Task: estimate the HSE06 on r²SCAN geometries result for an O atom (bonded to 4 In; 3.32 Å from the defect) at interstitial H (charge -1; as a hydroxyl; nearest metals In at 2.6 Å, In at 2.6 Å, In at 2.7 Å, Ga at 3.1 Å and In at 3.1 Å) in amorphous In-Ga-Zn oxide (In:Ga:Zn = 4:1:1) (remark: such values missed their lab check; a learned potential made the glass; metals trap two of the electrons, and in HSE06 such forms are almost never as stable as charge +1; includes a lasting rearrangement of the glass).
Answer: oxygen-17 quadrupolar coupling C_Q -2.09 MHz

Q: What does HSE06 on r²SCAN geometries give for an O atom (bonded to 2 In and 2 Ga at 1.91 to 2.30 Å) in amorphous In-Ga-O with In:Ga = 2:1 (melt-quench model no. 8, without defects) (remark: such values missed their lab check; a learned potential made the glass)?
A: The oxygen-17 quadrupolar coupling C_Q is 3.45 MHz.

Task: estimate the r²SCAN result for an O atom (bonded to 1 In, 1 Ga and 1 Zn; 3.25 Å from the defect) at interstitial H (charge -1; as a hydroxyl; nearest metals Ga at 2.3 Å, Ga at 2.4 Å, In at 2.5 Å, Ga at 2.6 Å and In at 2.9 Å) in a-In–Ga–Zn–O with cation ratio In:Ga:Zn = 1:2:1 (remark: such values missed their lab check; a learned potential made the glass; metals trap two of the electrons, and in HSE06 such forms are almost never as stable as charge +1; includes a lasting rearrangement of the glass; the sign means little, as η is near 1).
Answer: oxygen-17 quadrupolar coupling C_Q -4.50 MHz and asymmetry parameter η of the electric field gradient tensor 0.94

Q: What does LAK on r²SCAN geometries give for an O atom (neighbours Ga at 1.83 Å (which has 4 O), Zn at 1.98 Å (5 O), Zn at 2.02 Å (4 O), In at 2.24 Å (6 O); 2.24 Å from the defect) at an O vacancy (charge +2; the missing O was bonded to 2 Ga and 2 Zn; nearest metals Ga at 2.1 Å, Zn at 2.2 Å, Zn at 2.3 Å, Ga at 2.4 Å and In at 3.4 Å) in amorphous InGaZnO₄ generated with a cooling rate of 3 K/ps (remark: such values missed their lab check; a learned potential made the glass)?
A: The oxygen-17 quadrupolar coupling C_Q is -2.91 MHz and the asymmetry parameter η of the electric field gradient tensor is 0.78.

Q: What does r²SCAN give for an O atom (bonded to 1 In, 1 Ga and 2 Zn; to 1 In, 1 Ga and 1 Zn without the defect; 3.03 Å from the defect) at interstitial H (charge +1; as a hydroxyl; nearest metals Zn at 2.3 Å, Ga at 2.4 Å, In at 2.6 Å, Ga at 3.0 Å and In at 3.0 Å) in a-In–Ga–Zn–O with cation ratio In:Ga:Zn = 3:2:1 (remark: such values missed their lab check; a learned potential made the glass; the sign means little, as η is near 1)?
A: The oxygen-17 quadrupolar coupling C_Q is -2.55 MHz and the asymmetry parameter η of the electric field gradient tensor is 0.98.

Q: What does HSE06 on r²SCAN geometries give for an O atom (bonded to 1 In and 2 Zn at 1.92 to 2.08 Å) in amorphous In-Zn-O with In:Zn = 1:2 (melt-quench model no. 4, without defects) (remark: such values missed their lab check; a learned potential made the glass)?
A: The oxygen-17 quadrupolar coupling C_Q is 4.81 MHz.

Task: estimate the HSE06 on r²SCAN geometries result for an O atom (bonded to 4 Zn; 3.35 Å from the defect) at an O vacancy holding one H (charge +1; as H on metal; the missing O was bonded to 3 Ga; nearest metals Ga at 1.8 Å, Ga at 1.9 Å, Ga at 2.5 Å, Zn at 3.4 Å and Zn at 3.6 Å) in amorphous Ga-Zn-O with Ga:Zn = 1:2 (remark: such values missed their lab check; a learned potential made the glass; includes a lasting rearrangement of the glass; the sign means little, as η is near 1).
Answer: oxygen-17 quadrupolar coupling C_Q -1.95 MHz

Q: What does LAK on r²SCAN geometries give for an O atom (bonded to 1 In, 1 Ga and 1 Zn; 3.40 Å from the defect) at an O vacancy (charge +2; the missing O was bonded to 2 In, 1 Ga and 1 Zn; nearest metals In at 2.3 Å, Zn at 2.5 Å, Ga at 2.8 Å, In at 2.8 Å and Ga at 3.0 Å) in a-In–Ga–Zn–O with cation ratio In:Ga:Zn = 1:1:2 (remark: such values missed their lab check; a learned potential made the glass)?
A: The oxygen-17 quadrupolar coupling C_Q is 5.39 MHz.

Task: estimate the r²SCAN result for an O atom (bonded to 2 Ga and 1 Zn; to 3 Ga and 1 Zn without the defect; 3.37 Å from the defect) at an O vacancy holding one H (charge -1; as H on metal; the missing O was bonded to 1 In, 2 Ga and 1 Zn; nearest metals Ga at 1.7 Å, Zn at 2.1 Å, In at 2.3 Å, Ga at 2.6 Å and Ga at 3.4 Å) in amorphous In-Ga-Zn oxide (In:Ga:Zn = 1:4:1) (remark: such values missed their lab check; a learned potential made the glass; metals trap two of the electrons, and in HSE06 such forms are almost never as stable as charge +1; includes a lasting rearrangement of the glass; the sign means little, as η is near 1).
Answer: oxygen-17 quadrupolar coupling C_Q 3.73 MHz and asymmetry parameter η of the electric field gradient tensor 0.97

Q: What does LAK on r²SCAN geometries give for an O atom (bonded to 3 In and 1 Zn; 2.44 Å from the defect) at an O vacancy (charge 0; the missing O was bonded to 3 In and 1 Zn; nearest metals Zn at 1.6 Å, In at 2.1 Å, In at 2.3 Å, In at 2.8 Å and In at 2.9 Å) in amorphous In-Ga-Zn oxide (In:Ga:Zn = 5:1:6) (remark: such values missed their lab check; a learned potential made the glass)?
A: The oxygen-17 quadrupolar coupling C_Q is 2.40 MHz.

Q: What does LAK on r²SCAN geometries give for an O atom (bonded to 2 Ga and 1 Zn; 3.49 Å from the defect) at interstitial H (charge +1; as a hydroxyl; nearest metals Ga at 2.4 Å, Zn at 2.6 Å, Ga at 2.7 Å, Ga at 2.9 Å and Zn at 3.0 Å) in a-In–Ga–Zn–O with cation ratio In:Ga:Zn = 1:3:2 (remark: such values missed their lab check; a learned potential made the glass)?
A: The oxygen-17 quadrupolar coupling C_Q is 5.46 MHz.

Task: estimate the r²SCAN result for an O atom (bonded to 2 In and 1 Ga; 2.38 Å from the defect) at interstitial H (charge -1; as H on metal; nearest metals Ga at 1.7 Å, In at 1.9 Å, Ga at 2.9 Å, Ga at 3.0 Å and In at 3.5 Å) in amorphous In-Ga-O with In:Ga = 1:1 (remark: such values missed their lab check; a learned potential made the glass; usually not the lowest form at this charge).
Answer: oxygen-17 quadrupolar coupling C_Q 3.01 MHz and asymmetry parameter η of the electric field gradient tensor 0.64